formula, symmetry, method, result
double perovskite Sr₂CdWO₆, P2₁/c, r²SCAN, elastic constant C46 -3.4 GPa
α-bismuth monobromide, -, r²SCAN+rVV10, elastic constant C11 22.3 GPa; elastic constant C12 18.6 GPa; elastic constant C13 9.6 GPa; elastic constant C22 56.4 GPa; elastic constant C23 7.6 GPa; elastic constant C33 31.4 GPa
CoPdSi4, R-3m, r²SCAN, elastic constant C11 245 GPa; elastic constant C12 112 GPa; elastic constant C13 138 GPa; elastic constant C33 217 GPa; elastic constant C44 55.6 GPa; elastic constant C14 -30.1 GPa
C₇H₈N₂O₂, P1̄, r²SCAN+rVV10, elastic constant C11 18.8 GPa; elastic constant C12 12.1 GPa; elastic constant C13 7.7 GPa; elastic constant C22 20.2 GPa; elastic constant C23 8.5 GPa; elastic constant C33 24.4 GPa
Sc4PdAgGa2, R-3m, r²SCAN, elastic constant C11 153 GPa; elastic constant C12 74.5 GPa; elastic constant C13 57.7 GPa; elastic constant C33 172 GPa; elastic constant C44 28.5 GPa; elastic constant C14 -18.4 GPa
Cu2Au5Ga2, C2/m, r²SCAN, elastic constant C44 33.7 GPa; elastic constant C55 27.0 GPa; elastic constant C66 13.2 GPa; elastic constant C15 5.7 GPa; elastic constant C25 9.7 GPa; elastic constant C35 -28.4 GPa
LaZr₄Se₈, R3̄m, r²SCAN+rVV10, elastic constant C11 118 GPa; elastic constant C12 27.7 GPa; elastic constant C13 30.5 GPa; elastic constant C33 65.5 GPa; elastic constant C44 30.4 GPa; elastic constant C14 -14.1 GPa
zinc metatitanate, Cmc2₁, r²SCAN, elastic constant C11 352 GPa; elastic constant C12 96.9 GPa; elastic constant C13 131 GPa; elastic constant C22 221 GPa; elastic constant C23 117 GPa; elastic constant C33 273 GPa
Sc₂MgCBi, P4/mmm, r²SCAN, elastic constant C11 194 GPa; elastic constant C12 46.0 GPa; elastic constant C13 48.2 GPa; elastic constant C33 165 GPa; elastic constant C44 72.3 GPa; elastic constant C66 68.0 GPa
calcium thioaluminate, Fddd, r²SCAN, elastic constant C11 130 GPa; elastic constant C12 24.0 GPa; elastic constant C13 24.0 GPa; elastic constant C22 94.3 GPa; elastic constant C23 25.0 GPa; elastic constant C33 70.0 GPa
C₆H₁₃CdNO₉, P2₁, r²SCAN+rVV10, elastic constant C11 46.8 GPa; elastic constant C12 21.3 GPa; elastic constant C13 28.3 GPa; elastic constant C22 43.3 GPa; elastic constant C23 20.3 GPa; elastic constant C33 33.1 GPa
C₉H₅BrO₂, P2₁, r²SCAN+rVV10, elastic constant C11 17.5 GPa; elastic constant C12 10.8 GPa; elastic constant C13 5.2 GPa; elastic constant C22 22.8 GPa; elastic constant C23 8.2 GPa; elastic constant C33 47.0 GPa